DFT results

WC run on Ti3Ru4Al (Pmmm, no. 47) (remark: doubtful: it includes the strain energy of another functional's geometry) finished: formation enthalpy = -0.8 eV per atom
hybrid DFT (HSE06) run on PdPtGe (P4/nmm, no. 129) (remark: doubtful: it includes the strain energy of another functional's geometry) finished: formation enthalpy = -0.6 eV per atom
hybrid DFT (HSE06) run on Ca3SeC3 (Cmmm) finished: formation enthalpy = -0.6 eV per atom
MS-PBEl run on In2AlN2As (P3m1, no. 156) (remark: doubtful: it includes the strain energy of another functional's geometry) finished: formation enthalpy = -0.1 eV per atom
RPA@r2SCAN run on BaFe2C2 (I4/mmm, no. 139) finished: formation enthalpy = 0.0 eV per atom
hybrid DFT (HSE06) run on In3GaN2As2 (Amm2, no. 38) finished: formation enthalpy = 0.1 eV per atom
PET-OMat-S (machine-learned potential) run on Nb3Mo5 (Amm2, no. 38) finished: formation enthalpy = -0.1 eV per atom
DFT (r2SCAN) run on NaCsTe (F-43m, no. 216) finished: formation enthalpy = -1.0 eV per atom
r2SCAN+SOC run on Ba4SnSiS8 (Pm) finished: formation enthalpy = -1.8 eV per atom
AM05 run on La5YAu4Zn2 (I4mm) (remark: doubtful: it includes the strain energy of another functional's geometry) finished: formation enthalpy = -0.5 eV per atom
hybrid DFT (HSE06) run on TaNi6Si4 (P-6m2, no. 187) finished: formation enthalpy = -0.6 eV per atom
DFT (r2SCAN) run on Cd5STe4 (I-4) finished: formation enthalpy = -0.6 eV per atom
vdW-DF-C09 run on khatyrkite (Al2Cu) finished: formation enthalpy = -0.2 eV per atom [observed: formation enthalpy = -40.2 kJ/mol (θ)]
DFT (LDA) run on RuMnTe4 (P2/m, no. 10) (remark: doubtful: it includes the strain energy of another functional's geometry) finished: formation enthalpy = -0.1 eV per atom
BEEF-vdW run on TiAuAl (Immm, no. 71) finished: formation enthalpy = -0.4 eV per atom
MS1 run on K2Ag2ThS4 (C2/m, no. 12) finished: formation enthalpy = -1.2 eV per atom
DFT-PBEsol run on La2AuCuGe2 (P-6m2, no. 187) finished: formation enthalpy = -0.8 eV per atom
DFT (r2SCAN) run on KNaTeBr2Cl4 (C2) finished: formation enthalpy = -1.3 eV per atom
DFT-PBEsol run on ScZr4 (I4/m, no. 87) finished: formation enthalpy = 0.0 eV per atom
DFT (r2SCAN) run on CdCuGe2P4 (I-4, no. 82) finished: formation enthalpy = -0.1 eV per atom
hybrid DFT (HSE06) run on Ti3Ir2NiZnAl2 (Amm2, no. 38) finished: formation enthalpy = -0.8 eV per atom
PET-OMat-S (machine-learned potential) run on Ge2Pb5C (Pmm2) finished: formation enthalpy = 0.4 eV per atom
optB88-vdW run on MgCdZn2Te4 (R3m, no. 160) (remark: doubtful: it includes the strain energy of another functional's geometry) finished: formation enthalpy = -0.5 eV per atom
DFT-PBEsol run on InSc3O6 (R-3, no. 148) finished: formation enthalpy = -3.0 eV per atom
PET-MAD-S 1.6 (machine-learned potential) run on CaPd2As3P (Imm2, no. 44) finished: formation enthalpy = -0.4 eV per atom
DFT (r2SCAN) run on Li3H3N2 (Pm, no. 6) finished: formation enthalpy = -0.6 eV per atom
hybrid DFT (HSE06) run on SnSi5 (I-4m2, no. 119) (remark: doubtful: it includes the strain energy of another functional's geometry) finished: formation enthalpy = 0.1 eV per atom
DFT-PBEsol run on La2AuAl7 (P4mm, no. 99) finished: formation enthalpy = -0.5 eV per atom
DFT (LDA) run on MgHf3N (Pm-3m) finished: formation enthalpy = -0.8 eV per atom
DFT-PBEsol run on Al4PAsSb2 (R3m, no. 160) finished: formation enthalpy = -0.3 eV per atom
DFT-PBEsol run on Pb3Cd2S2Se3 (R3m) finished: formation enthalpy = -0.5 eV per atom
MACE-MPA-0 (machine-learned potential) run on SrMgIrGa (R3m, no. 160) finished: formation enthalpy = -0.4 eV per atom